DFT results

Calculations on TlCaErBr$_6$ (#163) with r²SCAN+rVV10 yield an enthalpy of formation of -1.92 eV per atom.

With r²SCAN, we obtain for Na$_2$(SH)Br (#11) a density-of-states mass of conduction electrons of 0.35 m₀, an effective density of states in the conduction band at 300 K of 5.2e+18 cm^-3, a CB1–CB2 separation of 1.34 eV, a hole effective mass m$_h$* of 1.9 m₀, a hole DOS effective mass of 3.5 m₀ and a valence-band effective DOS at 300 K of 1.7e+20 cm^-3.

With r²SCAN, we obtain for HfMoGe (#62) a shear modulus G of 101 GPa, an E-modulus of 258 GPa, a Poisson's ratio (μ) of 0.27, a calculated density of 11.3 g/cc, an incompressibility K of 188 GPa and a universal anisotropy index A^U of 0.48.

With r²SCAN, we obtain for NaCdAsO$_4$ (#62) a hole effective mass along b of 1.9 m₀, a hole effective mass along the c axis of 4.7 m₀ and a hole effective mass along a of 8.6 m₀.

With r²SCAN, we obtain for Li$_8$PbSn$_2$ (#166) a number of 5p electrons per tin atom in filled states of 3.7 and a band center ε_5p − E$_F$ of occupied Sn states of -1.98 eV.

Calculations on ScCoPtAl (#216) with r²SCAN yield an intensity reflection coefficient at 450 nm of 42 %, an intensity reflection coefficient at 550 nm of 46 %, an intensity reflection coefficient at 633 nm of 48 % and an intensity reflection coefficient at 650 nm of 50 %.

With r²SCAN+rVV10, we obtain for HgSb2 (P-3m1) an enthalpy of formation of 0.04 eV per atom.

With r²SCAN, we obtain for Ti$_2$MnRh (#225) a ⟨V$_{Bader}$⟩(Ti) of 9.5 Å^3, a ⟨V$_{Bader}$⟩(Mn) of 15.2 Å^3 and a ⟨V$_{Bader}$⟩(Rh) of 21.1 Å^3.